First-principles data

Ta₂Rh₃ (space group Fdd2) was studied in r2SCAN+SOC, where its formation energy per atom equals -0.52 eV/atom.

Within r2SCAN+D3(BJ), TiPdIn (space group P6₃/mmc) is found to have a formation energy per atom of -0.51 eV/atom.

In₄P₂AsSb (space group Amm2) was studied in DFT-HSE06, where its formation energy per atom equals -0.28 eV/atom.

Mn₅Te₆ (space group R3̄) was studied in DFT-PBEsol, where its formation energy per atom equals -0.08 eV/atom.

Within DFT-PBEsol, Cs₂La₂SnPbF₁₂ (space group P3) is found to have a formation energy per atom of -3.23 eV/atom.

Pb4STe2Se (space group I4/mmm) was studied in MS1 (remark: doubtful: it includes the strain energy of another functional's geometry), where its formation energy per atom equals -0.39 eV/atom.

Al₃Ga₃S₆TeSe₂ (space group Cm) was studied in DFT-HSE06, where its formation energy per atom equals -0.86 eV/atom.

Within r2SCAN+D3(BJ), TiZr₂TaSe₈ (space group P2/m) is found to have a formation energy per atom of -1.32 eV/atom.

Cd₂HgSe₂Te (space group Cm) was studied in DFT-HSE06, where its formation energy per atom equals -0.56 eV/atom.

Within PET-OMat-S (machine-learned potential), WCo₅Pt₆ (space group Cmmm) is found to have a formation energy per atom of -0.13 eV/atom.

Within r2SCAN-L, Pb₈Sn₂Se₃S₃Te₄ (space group Amm2) (remark: doubtful: it includes the strain energy of another functional's geometry) is found to have a formation energy per atom of -0.51 eV/atom.

GaTaO₄ (space group I4₁md) was studied in DFT (LDA) (remark: doubtful: it includes the strain energy of another functional's geometry), where its formation energy per atom equals -2.78 eV/atom.

FeNb₂O₆ (space group C2/m) was studied in DFT-PBEsol, where its formation energy per atom equals -2.27 eV/atom.

Within DFT-PBEsol, Mg2Cd3S2Se3 (space group Cm) is found to have a formation energy per atom of -0.88 eV/atom.

Within PET-OMat-S (machine-learned potential), NiCu2Sn4 (space group R-3m) is found to have a formation energy per atom of -0.05 eV/atom.

Ag₂Ga₂Te₃Se (space group Fmm2) was studied in AM05, where its formation energy per atom equals -0.23 eV/atom.